NaSrBi, (10-10) film, about 7 Å thick (on the ordered crystal's own axes), with Ca for the outermost Sr by HISS+SOC → calculated band gap 0.4 eV
monoclinic In1 Sb1 Sn2 Te5 (P2_1) by rev-vdW-DF2 (remark: doubtful: the k-points may have missed a band edge, or a crossing of bands) → calculated band gap 0.8 eV
trigonal Au1 Sb1 Sn1 (P3m1), neutral Au vacancy, 27 atoms per supercell by r²SCAN+SOC → density of states within about 0.4 eV of the Fermi level 0.499 states/eV per atom
orthorhombic I1 N1 Zn2 (100) surface (Pnma), 9.5 Å thick film by DFT (r2SCAN) → calculated band gap 1.7 eV
monoclinic Ga2 Sn2 Y3 (C2/m) by hybrid DFT (HSE06) → bulk modulus 71 GPa
tetragonal diplatinum silicide (I4/mmm), substitutional Pb impurity at the Si site, 1 out of 8 by WC → density of states within about 0.4 eV of the Fermi level 0.274 states/eV per atom
Sc2PtNiZn4 (Amm2) by DFT (r2SCAN) → density 7.817 g/cm³, mean distance to the nearest neighbour 2.523 Å, lattice constant a 7.374 Å, lattice constant b 3.848 Å, lattice constant c 9.061 Å, mean distance from Sc to its nearest neighbour 2.633 Å
orthorhombic Ge1 O8 Ti1 Zr2 (100) surface (Cmmm), 9.9 Å thick film by r²SCAN+D3(BJ) → ionization energy 7.9 eV
Ti2Pt3 (Cmcm), (010) surface, 4.7 Å film by DFT (r2SCAN) → mean distance to the nearest neighbour 2.546 Å, distance between the film's outermost nuclei 2.332 Å, shortest distance between two atoms 2.531 Å
orthorhombic Al5 Cr3 V1 (Imm2) by PET-OMat-S (machine-learned potential) (remark: doubtful: the cell and its end members may not have kept one structure) → energy of mixing from V4Al5 and Cr4Al5 in the I4/mmm structure 4.555 meV/atom
Au2 Pt3, (0001) film, roughly 12 Å in thickness, a {111} face of the cubic parent, outermost platinum substituted with copper by DFT (PBEsol) (remark: doubtful) → height between the outermost atoms 8.890 Å, distance from a replaced site to the nearest atom of the rest of the film 2.635 Å
Rh2NiGa3 (P4/mmm), neutral Rh-on-Ni antisite, 24-atom cell by DFT (r2SCAN) → density of states within about 0.4 eV of the Fermi level 0.419 states/eV per atom
hexagonal Ga1 Hf3 Mn3 Sb2 (P-62m) by PET-OMat-S (machine-learned potential) → elastic constant C44 10.32 GPa, highest zone-centre vibration of the computed cell 235.0 cm⁻¹, Poisson's ratio (Hill average) 0.460, longitudinal speed of sound in a polycrystal 3.711 km/s, transverse speed of sound in a polycrystal 1.016 km/s, elastic Debye temperature 129.1 K
rhombohedral Mo1 O11 Ta2 W1 (R3m) by hybrid DFT (HSE06) → calculated smallest direct gap 4.181 eV
Ca2Ir2GaAl (C2/c) by hybrid DFT (HSE06) → density of states within about 0.4 eV of the Fermi level 0.352 states/eV per atom
monoclinic As3 Mo1 P1 Ta3 (Cm) by DFT (PBEsol) (remark: without LO-TO splitting) → highest zone-center phonon frequency 388 cm-1